Computed values

We ran r2SCAN on C2 Hf1 Ta2 V1 (Pm) and found that its D_calc is 12.47 g cm⁻³, its mean NN distance is 2.144 Å, its a-axis length is 4.935 Å, its lattice parameter b is 3.089 Å, its lattice constant c is 5.378 Å and its lattice parameter β (conventional cell) is 91.07 deg.

When Cs2LiLuCl6 (Fm-3m) is calculated with LDA, the cell volume per atom is 25.5 A^3/atom.